Calculated properties

| formula | space group | case | functional | remark | result |
|---|---|---|---|---|---|
| Ta-Ru-Al compound Ta3Ru4Al | P4/mmm | - | r2SCAN | - | N(E) within ~0.2 eV of EF 0.575 states/eV per atom |
| Ti-Ru-Ag-Al compound TiRuAgAl | I-4m2 | - | PBEsol | - | N(E) within ~0.2 eV of EF 0.719 states/eV per atom; ⟨vF⟩ 3.293 10⁵ m/s; elastic stiffness c11 195.3 GPa; elastic stiffness c12 205.0 GPa; elastic stiffness c13 129.4 GPa; elastic stiffness c33 240.8 GPa |
| Zr-Ru-Zn compound Zr2RuZn | P4/mmm | (110) slab, 4.6 Å film | TASK | - | N(E) within ~0.2 eV of EF 0.926 states/eV per atom |
| Ni-Mn-Ga compound Ni2MnGa | I4/mmm | (100) slab, 5.6 Å film | LDA | - | N(E) within ~0.2 eV of EF 0.718 states/eV per atom; spin polarisation near the Fermi level -33.03 %; maximum local spin moment 3.704 μ_B |
| chromium diphosphide (CrP2) | - | (100)-oriented film, about 7 Å thick, with Mo for the outermost Cr | MS0 | - | N(E) within ~0.2 eV of EF 0.478 states/eV per atom |
| titanium oxide Ti5O2 | - | (001)-oriented film, about 8 Å thick, with Zr for the outermost Ti | HSE06 | - | N(E) within ~0.2 eV of EF 0.443 states/eV per atom |
| Ti-V compound TiV3 | P4/nmm | (100) slab, 6.0 Å film | LDA | - | N(E) within ~0.2 eV of EF 1.719 states/eV per atom |
| Co-Sn compound Co8Sn | I4/mmm | (100) slab, 11.3 Å film | r2SCAN | - | N(E) within ~0.2 eV of EF 0.693 states/eV per atom; spin polarisation near the Fermi level -52.68 %; maximum local spin moment 2.085 μ_B |
| CoNi2 | - | (0001) film, about 12 Å thick ({111} on the underlying cubic axes), with Pt for the outermost Ni | MVS | - | N(E) within ~0.2 eV of EF 1.051 states/eV per atom; spin polarisation near the Fermi level -73.44 %; maximum local spin moment 1.945 μ_B |
| NbMo2Se4Te2 | Cm | - | vdW-DF | - | N(E) within ~0.2 eV of EF 0.524 states/eV per atom |
| titanium tungsten silicide Ti2WSi2 | P4/mbm | - | PBEsol | - | N(E) within ~0.2 eV of EF 0.403 states/eV per atom; GH 126.2 GPa; Hill-averaged Young's modulus 310.8 GPa; elastic stiffness c11 387.3 GPa; elastic stiffness c12 141.3 GPa; elastic stiffness c13 117.9 GPa |
| Mg-In compound Mg7In2 | P-31m | (11-20) slab, 11.0 Å film | HSE06 | doubtful | N(E) within ~0.2 eV of EF 0.315 states/eV per atom |
| Mg-Hf-Ir compound MgHfIr2 | Fm-3m | (110) slab, 11.2 Å film | optB88-vdW | doubtful | N(E) within ~0.2 eV of EF 0.495 states/eV per atom |
| yttrium bismuth sulfide Y5Bi4S | I4/m | - | r2SCAN | - | N(E) within ~0.2 eV of EF 0.236 states/eV per atom |
| silver telluride Ag3Te2 | P-42_1m | (001) slab, 20.5 Å film | MS-B86bl | - | N(E) within ~0.2 eV of EF 0.694 states/eV per atom |
| Ba-Sr compound BaSr | Fd-3m | - | MS1 | - | N(E) within ~0.2 eV of EF 1.585 states/eV per atom; ⟨vF⟩ 2.376 10⁵ m/s |
| titanium tantalum carbide TiTa2C2 | C2/c | - | vdW-DF2 | - | N(E) within ~0.2 eV of EF 0.554 states/eV per atom |
| Au4Cu2Zn3 | - | (001) film, about 12 Å thick (on the ordered crystal's own axes), with Pd for the outermost Au | BEEF-vdW | doubtful | N(E) within ~0.2 eV of EF 0.310 states/eV per atom |
| Zr3RhCo2Ga3 | P-62m | (10-10) surface, 6.0 Å film | PBEsol | - | N(E) within ~0.2 eV of EF 1.158 states/eV per atom |
| Rh2CoSe6 | - | (100) film, about 9 Å thick (on the ordered crystal's own axes), with S for the outermost Se | HSEsol+SOC | doubtful: the average over energy may be far from the value at the Fermi level itself, and can even change the other way | N(E) within ~0.2 eV of EF 0.544 states/eV per atom |
| cobalt titanium germanide CoTi2Ge2 | P4/mbm | (100) slab, 12.1 Å film | SOGGA | - | N(E) within ~0.2 eV of EF 0.626 states/eV per atom |
| SrLaPt2As2 | P-3m1 | (11-20) surface, 6.4 Å film | r2SCAN+SOC | - | N(E) within ~0.2 eV of EF 0.832 states/eV per atom |
| Y-Pd-Au-Ag compound YPdAuAg | I-4m2 | (100) slab, 4.2 Å film | r2SCAN+SOC | doubtful | N(E) within ~0.2 eV of EF 0.393 states/eV per atom |
| Ba-Rh compound Ba2Rh | P-3m1 | (11-20) slab, 11.1 Å film | r2SCAN | - | N(E) within ~0.2 eV of EF 0.916 states/eV per atom |
| Mg-Pt-Al compound Mg5Pt6Al | Immm | (001) slab, 12.4 Å film | r2SCAN | - | N(E) within ~0.2 eV of EF 0.385 states/eV per atom |
| Sc-Pt-Ga compound Sc3Pt2Ga3 | - | (10-10)-oriented film, about 12 Å thick (on the ordered crystal's own axes), with Pd for the outermost Pt | BEEF-vdW | doubtful | N(E) within ~0.2 eV of EF 0.591 states/eV per atom |
| Pt-Pd compound Pt5Pd3 | P4/mmm | (110) slab, 3.9 Å film | r2SCAN | doubtful | N(E) within ~0.2 eV of EF 1.717 states/eV per atom |
| chromium silicide Cr3Si4 | I4/mmm | (110) slab, 4.3 Å film | r2SCAN+SOC | - | N(E) within ~0.2 eV of EF 0.448 states/eV per atom; maximum local spin moment 1.904 μ_B; maximum magnitude of the site-projected orbital moment 0.002 μ_B |
| La-Co-Au compound La5CoAu2 | Pbam | (100) slab, 13.5 Å film | HSE06 | - | N(E) within ~0.2 eV of EF 0.760 states/eV per atom |
| Ca2Zn3Al | P63/mmc | (10-10) surface, 14.5 Å film | r2SCAN | doubtful | N(E) within ~0.2 eV of EF 0.334 states/eV per atom |
| La-Sc compound La2Sc | R32 | (10-10) slab, 5.3 Å film | BEEF-vdW | - | N(E) within ~0.2 eV of EF 1.809 states/eV per atom |
| Ca2FeO3Br | P4/nmm | free-standing 2D crystal, 2 layers | BEEF-vdW | not the ground state | N(E) within ~0.2 eV of EF 0.352 states/eV per atom; spin polarisation near the Fermi level -74.09 %; maximum local spin moment 3.517 μ_B |